{"compound": "MeOH adsorbed on amorphous SiO2 with 4.1 OH per nm²", "system": "coverage 0.69 per nm², intact", "method": "RPBE-D3//r2SCAN+rVV10", "remark": "the same calculation in r2SCAN+rVV10 missed its lab check; one small patch, and a learned potential made the glass; the surface is metastable, as it has a lower form", "adsorption energy (negative if bound) [eV]": -0.80}
{"compound": "SiH₄ on clean GaN(101̄0)", "system": "coverage 1.01 per nm², intact", "method": "rev-vdW-DF2//r2SCAN+rVV10", "remark": "not checked against measurements; at best metastable, as a reacted form is lower in r2SCAN+rVV10", "adsorption energy (negative if bound) [eV]": -0.43}
{"compound": "adsorbed MoOBr on tetragonal MoSi₂(112) (Si termination, 12.1 O/nm² preadsorbed)", "system": "1.24 nm² cell", "method": "optB88-vdW//rev-vdW-DF2", "remark": "the same calculation in rev-vdW-DF2 missed its lab check on clean surfaces; the surface itself rearranges; the layer rearranges into a higher form than its reference, and a lower one may exist; the layer has a lower arrangement that the search missed; may include a further rebuilding of the surface", "adsorption energy (negative if bound) [eV]": -3.75, "change in adsorption energy from the clean surface (positive if weaker) [eV]": 1.92}
{"compound": "MoCl₅ on hydroxylated rutile SnO₂(110) (4.7 terminal OH, 4.7 bridging OH per nm²)", "system": "coverage 0.78 per nm², intact", "method": "r2SCAN+rVV10", "remark": "not checked against measurements; depends on the slab's thickness", "adsorption energy (negative if bound) [eV]": -1.27}
{"compound": "Ta(NMe2)5 adsorbed on β-Si3N4(0001) with 6.0 F and 6.0 NH per nm²", "system": "coverage 0.67 per nm², intact", "method": "rev-vdW-DF2//r2SCAN+rVV10", "remark": "not checked against measurements", "adsorption energy (negative if bound) [eV]": -0.58}
{"compound": "WCl₅ on Ir(111) bearing a (2×2) quarter layer of O at fcc sites", "system": "coverage 0.98 per nm², intact", "method": "vdW-DF2", "remark": "not checked against measurements; a bond of the surface opens", "adsorption energy (negative if bound) [eV]": -2.57}
{"compound": "SiH₄ adsorbed on H-terminated 4H-SiC(0001̄), with one H on each top C atom", "system": "coverage 1.02 per nm², intact", "method": "RPA@PBEsol//r2SCAN+rVV10", "remark": "not checked against measurements", "adsorption energy (negative if bound) [eV]": -0.12}
{"compound": "dicobalt hexacarbonyl tert-butylacetylene adsorbed on a free monolayer of MoS2, with one top S in 16 missing", "system": "coverage 0.72 per nm², intact", "method": "r2SCAN+rVV10", "remark": "not checked against measurements", "adsorption energy (negative if bound) [eV]": -0.91}
{"compound": "BH₃ adsorbed on B-precovered Mo(110) with 23.2 B atoms per nm²", "system": "1.12 nm² cell", "method": "r2SCAN+rVV10//rev-vdW-DF2", "remark": "the same calculation in rev-vdW-DF2 missed its lab check on clean surfaces", "adsorption energy (negative if bound) [eV]": -2.09, "change in adsorption energy from the clean surface (positive if weaker) [eV]": 1.09}
{"compound": "Ru(EtCp)2 adsorbed on bare NiSi(010), in the setting Pnma, whose b is the shortest axis", "system": "coverage 0.44 per nm², intact", "method": "r2SCAN+rVV10", "remark": "not checked against measurements; the thin slab distorts; the surface is metastable, as it has a lower form", "adsorption energy (negative if bound) [eV]": -1.21}
{"compound": "SiH3(NiPr2) adsorbed on bare cubic TaN(100), distorted", "system": "coverage 0.65 per nm², intact", "method": "vdW-DF2", "remark": "the same calculation in r2SCAN+rVV10 missed its lab check; the clean slab has a lower form in this method; the thin slab distorts; the surface is metastable, as it has a lower form; at best metastable, as a reacted form is lower in r2SCAN+rVV10", "adsorption energy (negative if bound) [eV]": -0.81}
{"compound": "SiCl₄ on an otherwise clean Ta(110) surface", "system": "coverage 0.81 per nm², intact", "method": "vdW-DF2", "remark": "the same calculation in r2SCAN+rVV10 missed its lab check; at best metastable, as a reacted form is lower in r2SCAN+rVV10", "adsorption energy (negative if bound) [eV]": -0.34}
{"compound": "ZrCp(NMe2)3 adsorbed on hydroxylated hexagonal La2O3(0001), with 10.0 OH per nm²", "system": "coverage 0.83 per nm², intact", "method": "rev-vdW-DF2//r2SCAN+rVV10", "remark": "not checked against measurements; one of several forms of this termination; the surface is metastable, as it has a lower form", "adsorption energy (negative if bound) [eV]": -0.99}
{"compound": "cyclo[CH(CH₃)CH₂CH₂CH₂CH₂] on the Si termination of PtSi(011) (axis setting b < a < c)", "method": "optB88-vdW//rev-vdW-DF2", "remark": "the same calculation in rev-vdW-DF2 missed its lab check", "adsorption energy (negative if bound) [eV]": -0.65, "formation energy (against CH4(g) and H2(g)) [eV]": 3.38}
{"compound": "O₂ on a-HfO₂ with 6.7 F per nm²", "system": "coverage 0.84 per nm², intact", "method": "HSE06-D3//r2SCAN+rVV10", "remark": "not checked against measurements; one small patch, and a learned potential made the glass; the surface is metastable, as it has a lower form", "adsorption energy (negative if bound) [eV]": -0.22}
{"compound": "SiH₃OCH(CH₂N(CH₃)₂)(CH₃) on Ni(111)", "method": "optB88-vdW//rev-vdW-DF2", "remark": "the same calculation in rev-vdW-DF2 missed its lab check", "adsorption energy (negative if bound) [eV]": -0.93, "formation energy (against CH4(g), NH3(g), H2O(g), SiH4(g) and H2(g)) [eV]": 2.80}